We ran DFT-PBE on Nb5TaP6 (space group Imm2) ((010)-plane biaxial strain: +1.2%) and found that its longest distance from Ta to its first shell of neighbours is 2.557 Å and its strain normal to the (010) plane is -0.969 %.
When ordered In0.5Ga0.5P0.5As0.5 (space group R3m) ((0001)-plane biaxial strain: -1.2%) is calculated with DFT (LDA), the lattice constant a is 3.986 Å, the lattice constant c is 20.10 Å, the density is 5.232 g/cm³, the mean distance to the nearest neighbour is 2.438 Å, the shortest distance from In to its first shell of neighbours is 2.520 Å and the longest distance from In to its first shell of neighbours is 2.531 Å.
We ran PET-OMat-S (machine-learned potential) on Ge4SnC3 (space group P3m1) (remark: without LO-TO splitting) and found that its highest zone-center phonon is 792 cm⁻¹.
When AgRbGeF6 (space group P3m1) is calculated with vdW-DF (remark: doubtful: it relaxed to a cell whose proportions differ from the given one's by over 8%), the electron effective mass is 0.61 electron masses.